DFT results

formula & space group & case & functional & remark & result \\
\hline
isolated system of one neutral argon atom and one neutral gold atom & - & lowest electronic state found, head-on collision, vs. center-of-mass energy & scalar-relativistic ωB97M-V & not checked against measurements & r$_{min}$ at 1 eV 2.233 Å; r$_{min}$ at 3 eV 1.944 Å; r$_{min}$ at 10 eV 1.649 Å; r$_{min}$ at 30 eV 1.385 Å; r$_{min}$ at 100 eV 1.095 Å; r$_{min}$ at 300 eV 0.854 Å \\
second intermediate in the aqueous cleavage of the Ge-Sn bond of GeF3-SnH3 (a cluster model of GeSn) by water & - & 3 further explicit waters, in pure water, associative path; at this point: with the bond broken and a new group on the center & ωB97M-V/SMD//B3LYP-D4 & - & q$_{IAO}$(central Ge) 1.89 e; IAO charge on the leaving Sn -0.06 e \\
amorphous Al2O3 on monolayer WSe2 & - & Al atom (bonded to 5 O at 1.69 to 2.02 Å; 2.4 Å into the amorphous Al2O3 from the interface) in a stack & r2SCAN ΔSCF on HSE06+D3(BJ) geometries & atoms' shifts narrowly missed their lab check; one small model of the interface; the frozen core made Al's shifts 12% off in test molecules & Al 2p core-level shift with respect to the mean binding energy in the a-Al$_{2}$O$_{3}$ interior -0.66 eV \\
4H-silicon carbide & #186 & interstitial tantalum, 4H polytype, charge 0, spin 1/2, about C3v symmetry, nucleus: Si with 4 C at 1.87 to 1.89 Å, 3.68 Å from the atom with the most spin, mean of 3 alike & DD-PBE0 on HSE06 geometries & the isotropic part lacks core polarization & ²⁹Si isotropic hyperfine coupling constant -8.64 MHz; anisotropic ²⁹Si hyperfine constant b (A∥ = a + 2b) -0.92 MHz \\